Calculated properties

Crystal  Space group  System  Method  Remark  Result
rutile titania  -  Hᵢ–Ga_Ti center, charge -1, spin 1/2, about C1 symmetry, nucleus: Ti with 6 O at 1.86 to 2.05 Å, 2.88 Å from the atom with the most spin  HSE06  hardly checked against measurements for such a metal; much of the isotropic part may be the PAW potential's error; the orbital term is left out, and may be large  principal value of A(⁴⁷Ti) with the smallest magnitude -0.65 MHz; ⁴⁷Ti hyperfine matrix eigenvalue with the second-largest absolute value 1.46 MHz; largest-magnitude principal value of the ⁴⁷Ti hyperfine tensor 3.04 MHz; core correction A1c to the isotropic ⁴⁷Ti HFCC 4.21 MHz
HfO₂(-111) (monoclinic, hydroxylated, terminal OH 2.3/nm², bridging OH 2.3/nm²)  -  band of the symmetric Ga-C stretch of CH2 bonded to C and Ga (2 modes per cell) at the reacting site after the step O-H* + GaEt3 → O-GaEt2* + C2H6, in-plane cell area of 1.3 nm²  rev-vdW-DF2  such values missed their lab check in r2SCAN+rVV10; the product may have lower forms; less sure, as it couples to atoms that were held  harmonic band position averaged over modes with intensities as weights 486 cm⁻¹
V_O + 2H defect close to the orthorhombic Hf₀.₅Zr₀.₅O₂(100)/amorphous Al₂O₃ interface  -  0.0 Å deep in a-Al₂O₃, measured from interface 1  HSE06  one site in one model; a metastable level; the passivant doesn't stay bonded at the defect; a nearby site is lower; a lower state of another sort isn't counted; its depth differs with its charge; this method missed its lab check  ε(+4/+3) − E_VBM (orthorhombic Hf₀.₅Zr₀.₅O₂) 4.17 eV
HCOOH* dissociation to HCOO* and H* on Ir(211) with 1.6 preadsorbed methylcyclopentadienyl groups per nm²  -  in-plane cell area 1.82 nm²  rev-vdW-DF2  this method missed its lab check on clean surfaces' barriers  Ea from the adsorbed reactant 0.17 eV; reverse barrier height, Eb,rev, from products at infinite separation on the surface 1.40 eV
TiN  Fm-3m  cleavage through a sheet of O on N sites in the (100) plane, 2.79 O per nm² or 1 per 4 primitive cells of the plane, neutral cell, cut between atomic planes 2.12 Å apart, with Ti and N outermost on both sides  r2SCAN  -  rigid decohesion energy at an opening of 0.25 Å 0.461 J m⁻²; rigid decohesion energy at an opening of 0.38 Å 0.855 J m⁻²; rigid decohesion energy at an opening of 0.45 Å 1.072 J m⁻²; rigid decohesion energy at an opening of 0.65 Å 1.649 J m⁻²; rigid decohesion energy at an opening of 0.9 Å 2.207 J m⁻²; rigid decohesion energy at an opening of 1.4 Å 2.841 J m⁻²
solid Cr(C8H11)2 (C8H11 has SMILES CC1(C)C=C[CH-]C=C1)  -  molecules packed in space group P212121, Z(primitive) = 4  rev-vdW-DF2  -  mass density 1.296 g/cc; minimum lattice parameter, min(a, b, c) 7.499 angstrom; second largest of the lattice parameters a, b and c 9.137 angstrom; longest cell axis length 19.928 angstrom
2H-aluminum nitride  -  Hᵢ–Ge_Al center, charge -1, spin 1/2, about Cs symmetry, nucleus: Ge with 1 H at 1.66 Å and 3 N at 2.01 to 2.10 Å, part of the defect and with the most spin  PBEsol on HSE06 geometries  this charge is never the stable one; the isotropic part lacks core polarization  isotropic component of the germanium-73 hyperfine tensor -825 MHz; anisotropic ⁷³Ge hyperfine coupling constant b (A∥ = a + 2b) -3.47 MHz
alpha-aluminium oxide  -  N_O–N_O center, charge +1, C1 symmetry, local vibrational mode: the only one, mainly a stretch of N-N  r2SCAN  -  fraction of the mode's kinetic energy on the other of the two defect N atoms 0.49; mode kinetic energy fraction on one of the two defect N atoms 0.44; fraction of the mode's kinetic energy on one Al atom 1.84 Å from the defect N atom 0.02; polar angle θ of the displacement relative to c (other N of the two in the defect) 32 deg
SiO₂/strained-Si₀.₇₅Ge₀.₂₅(001) (in-plane lattice constant of Si)  -  Si atom (bonded to 1 H at 1.48 Å, 2 O at 1.64 to 1.65 Å and 1 Si at 2.31 Å; bonded to the added H; 0.2 Å into the Si0.75Ge0.25 from the interface) at interstitial H (charge 0; spin moment 1 μB; 0.6 Å into the amorphous SiO2 from the interface) in a stack  PBEsol ΔSCF on HSE06 geometries  atoms' shifts narrowly missed their lab check; one small model of the interface; the alloy is an ordered stand-in; the mean of any spin-split line; includes a wider rearrangement of the stack; the frozen core made Si's shifts 12% too large in test molecules  ΔBE (Si 2p, same atom, with defect minus without) -0.25 eV
4H-SiC  P63mc  As on Si's site next to a vacancy of Si, on the hexagonal site of Si and the quasi-cubic site of Si, net spin 1 μB at charge -2 and 0 μB at charge -3, in a metastable form at charge -2  DD-r2SCAN  -  transition level ε(-2/-3) measured from the VBM 2.90 eV; transition level ε(-2/-3) measured down from the CBM 0.60 eV
Ru(acac)2(CO)2 adsorbed on Al/Ru-terminated RuAl(110)  -  acac: acetylacetonate  rev-vdW-DF2  this method missed its lab check  adsorption energy E_ads (negative = bound) -3.11 eV; formation energy relative to Ru(s), CH₄(g), H₂O(g) and H₂(g) 11.30 eV
AlN:Hf with compensating cation vacancies, layered hexagonal with the layers fixed flat, cation-site fractions 6.25% Hf and 2.08% vacant  -  film constrained in plane to the (0001) net of the wurtzite phase, equibiaxial strain +2%, alloy modeled by one Al₄₄Hf₃N₄₈ SQS  LDA  not checked against measurements  film energy relative to the wurtzite-type film 191.7 meV per formula unit